Computed values

cubic Sc2O3 (Ia-3), interstitial H, charge +1
functional: r2SCAN
remark: such values missed their lab check, which had only other elements
Sc 2p initial-state CLS (binding-energy scale, perfect-crystal reference) of one atom at a distance of 3.9 Å from the defect centre: 0.32 eV